the sublimation Al2(C5H10N)2H4(s) → Al2(C5H10N)2H4(g) (C5H10N has SMILES C1CC[N-]CC1), molecular crystal, space group P21/c, 2 formula units per primitive cell by r²SCAN+rVV10//rev-vdW-DF2 (remark: the same calculation in rev-vdW-DF2 missed its lab check on differences between like compounds) => static energy of sublimation ΔE_sub, phonons and molecular vibrations excluded 107.7 kJ mol⁻¹, sublimation enthalpy ΔH_sub at 298 K 103.0 kJ mol⁻¹
solid Ga(C9H11F6N2O)(Me)2 (C9H11F6N2O has SMILES CN(C)CCN=C(C=C([O-])C(F)(F)F)C(F)(F)F), molecular crystal, SG P21/c, 4 f.u./primitive cell, hypothetical packing from the In analog, disordered structure modeled as ordered by rev-vdW-DF2 (remark: this method missed its lab check on differences between like compounds; this functional's sublimation energies depend on the pseudopotentials) => static energy of sublimation ΔE_sub, phonons and molecular vibrations excluded 106.6 kJ mol⁻¹, sublimation enthalpy ΔH_sub at 298 K 100.5 kJ mol⁻¹, energy required to separate the crystal into isolated molecules frozen at their crystal geometry 115.2 kJ mol⁻¹, conformational energy change from the in-crystal to the relaxed gas-phase geometry -8.6 kJ mol⁻¹
sublimation Ga2(C6H12NO)2(Me)4(s) → Ga2(C6H12NO)2(Me)4(g) (C6H12NO has SMILES CC([O-])=NC(C)(C)C), molecular crystal, space group P-1, hypothetical packing copied from the Al analogue by PBE0-D4//rev-vdW-DF2 (remark: the same calculation in rev-vdW-DF2 missed its lab check on differences between like compounds; a free molecule has an imaginary mode) => static energy of sublimation ΔE_sub, phonons and molecular vibrations excluded 111.1 kJ mol⁻¹, sublimation enthalpy ΔH_sub at 298 K 104.0 kJ mol⁻¹, static sublimation energy (D4 dispersion term only) 128.1 kJ mol⁻¹
solid C9H18N3O6Sb (SMILES CN(C)C(=O)[O][Sb]([O]C(=O)N(C)C)[O]C(=O)N(C)C), molecular crystal, space group P21/c, 4 formula units per primitive cell by r²SCAN-D4//rev-vdW-DF2 (remark: the same calculation in rev-vdW-DF2 missed its lab check on differences between like compounds) => static energy of sublimation ΔE_sub, phonons and molecular vibrations excluded 141.1 kJ mol⁻¹, enthalpy of sublimation at 298 K, estimated as the static sublimation energy minus 2RT 136.2 kJ mol⁻¹, static sublimation energy (D4 dispersion term only) 76.6 kJ mol⁻¹